compound & system & method & remark & core-level Ru 3d5/2 binding-energy shift (relative to the substrate's own line) [eV] & initial-state part of the Ru 3d5/2 shift (relative to the substrate's own line) [eV] & final-state (screening) part of the Ru 3d5/2 shift (relative to the substrate's own line) [eV] \\
\hline
clean RuAl(110) slab & surface Ru atom (bonded to H, 6 Al and 4 Ru, and to C of the adsorbate; 0.1 Å above the adsorbate-free surface's top heavy atom) beside reacted SiMe3(OMe) (split into C3H9OSi (on Al and Ru) and CH3 (on Al and Ru)), adsorbate coverage of 1.00 per nm² & r2SCAN ΔSCF on r2SCAN+rVV10 geometries & its lab check passed, but had no case like this; other products may be lower & 0.10 & 0.20 & -0.10 \\